DFT results

Within PBEsol, ZnBeTe2 [Pmn21] is found to have a formation energy from the elements of -0.36 eV per atom.
Within PET-OMAD-S (machine-learned potential), ordered In0.5Ga0.5Te [P-3m1] (remark: doubtful: it includes the strain energy of another functional's geometry) is found to have a formation energy from the elements of -0.27 eV per atom.
Within HSE06, Al4Au2PtPdCa2 [Amm2] is found to have a formation energy from the elements of -0.81 eV per atom.
Within PBEsol+DMFT, CuPt6Fe [P4/mmm] is found to have a maximum long-time d-shell magnetic moment in the paramagnetic phase of 2.891 Bohr magnetons and a maximum equal-time d-shell moment of 3.044 Bohr magnetons.
Within PBEsol, Si incorporated on the O sublattice (site 3 of 4) in h-yttrium indate (1 in 18) is found to have a substitutional energy of 8.07 eV.
A two-dimensional structure of ordered Cd0.5Hg0.5Te was studied in AM05, where its electron affinity equals 3.47 eV.
Within LDA, Al3NiPt2Hf3 (10-10) [P-62m] (6.1 Å film) (remark: doubtful: it includes the strain energy of another functional's geometry) is found to have a γ_surf of 2.57 J/m^2.
The neutral Pt vacancy (next to 7 Ag and 5 Pt) in Ag6Pt5 [Cm] (33-atom cell) was studied in PBEsol, where its near-Fermi-level density of states (DOS, window half-width ≈ 0.4 eV) equals 0.584 states/eV per atom.
Al substituting for In in ZrNi4In [F-43m] (1 in 4) was studied in r²SCAN, where its substitutional energy equals -0.53 eV.
Within LDA, Ge incorporated on the P sublattice (site 3 of 3) in ordered In0.25Al0.75P0.75As0.25 [Pmm2] (1 in 12) is found to have a substitutional energy of 2.24 eV.
HgSrO2 (11-20) [R-3m] (11.5 Å film) was studied in BLYP, where its electron affinity equals 2.15 eV.
Ga2Gd (11-20) [P6/mmm] (6.3 Å film) was studied in PBEsol+SOC, where its work function Φ equals 4.14 eV.
Within PET-OMat-S (machine-learned potential), Rh3FeSc4 [I4/mmm] is found to have a min. optical phonon freq. at Γ (imag. as negative) of 132.5 1/cm.
Within WC, the (100) surface of FeCo4 [I4/m] (9.4 Å film) (remark: doubtful: it includes the strain energy of another functional's geometry) is found to have a γ_surf of 3.14 J/m^2.
Within PBEsol, AlZn2NO2 [Cmc21] is found to have a min. optical phonon freq. at Γ (imag. as negative) of 111.6 1/cm.
The neutral Pt vacancy (site 2 of 4) in Pt9Mg2Sb [P4/mmm] (24-atom cell, from the pure elements) was studied in r2SCAN+SOC, where its formation enthalpy equals 1.41 eV.
Within WC, Pb3SnPd8 [Pm] (remark: doubtful: it includes the strain energy of another functional's geometry) is found to have a formation energy from the elements of -0.28 eV per atom.
Ir3Mn3Zr3SiGe2 [Imm2] was studied in SevenNet-l3i5 (machine-learned potential) (remark: doubtful: it relaxed to a cell whose proportions differ from the given one's by over 8%), where its VRH shear modulus G equals 42.93 GPa, its Hill Young's modulus E_H equals 117.0 GPa, its max. Γ phonon freq. (computed cell) equals 268.2 1/cm, its mixing energy relative to ZrMnIrGe and ZrMnIrSi in the F-43m structure equals -3.351 meV atom⁻¹, its VRH Poisson's ratio equals 0.362 and its longitudinal sound velocity v_l (polycrystalline) equals 4.254 km s⁻¹.
CdBaS2 [Pnma] was studied in HISS (remark: doubtful: this method may have relaxed the cell to another structure than the given one), where its computed widest band gap in the vicinity of the Fermi level equals 3.336 eV and its computed highest occupied to lowest unoccupied eigenvalue gap equals 3.336 eV.
RhCa8 [Fm-3m] was studied in r2SCAN+SOC, where its atomic volume equals 39.1 A^3/atom.
AuAgPt8 [P2/m] was studied in r2SCAN+SOC, where its atomic volume equals 15.6 A^3/atom.
Within PBEsol, Sn2In4Au3 [I-4m2] is found to have a VRH shear modulus G of 21.26 GPa, a Hill Young's modulus E_H of 58.14 GPa, a c11 of 98.34 GPa, a c12 of 54.47 GPa, a c13 of 63.34 GPa and a c33 of 98.96 GPa.
Within MACE-MPA-0 (machine-learned potential), RuIrO4 [P21/c] is found to have a formation energy from the elements of -0.96 eV per atom.
Within PBEsol+DMFT, Cu substituting for Ga in YRhInGa4 [P4/mmm] (1 in 16) is found to have a maximum long-time d-shell magnetic moment in the paramagnetic phase of 0.037 Bohr magnetons and a maximum equal-time d-shell moment of 1.166 Bohr magnetons.
A (100) film of Pd5Au7 (about 13 Å thick ({10-12} on the underlying hexagonal axes)) was studied in r²SCAN, where its work function Φ equals 5.20 eV.
InSb2Se4 [C2/m] was studied in MS1, where its near-Fermi-level density of states (DOS, window half-width ≈ 0.4 eV) equals 0.372 states/eV per atom.
Within PBEsol, InZnCo2Ir2Hf2 [P-4m2] is found to have a near-Fermi-level density of states (DOS, window half-width ≈ 0.4 eV) of 0.438 states/eV per atom, a spin polarization near E_F of 28.68 % and a maximum local spin moment of 0.619 Bohr magnetons.
Within PBEsol, pyrochlore Lu2Zr2O7 [Fd-3m] is found to have an optical transition energy (median) of 8.264 eV and a harmonic mean of the directional hole effective masses of 1.216 m₀.
Within HSE06, ZrHf2Al4C6 [R3m] is found to have a near-Fermi-level density of states (DOS, window half-width ≈ 0.4 eV) of 0.094 states/eV per atom.
Within PBEsol, the (11-20) surface of MgTi2C [R-3m] (6.1 Å film) is found to have a near-Fermi-level density of states (DOS, window half-width ≈ 0.2 eV) of 1.017 states/eV per atom.
Neutral Fe on the Sc site (20-fold site) in Fe3Sc [R-3m] (36-atom cell, Fe-rich) was studied in PET-OMat-S (machine-learned potential), where its formation enthalpy equals 1.89 eV.
Mo4TaTi (0 1 0) [Cmmm] (9.5 Å film) was studied in HSE06, where its work function Φ equals 3.92 eV.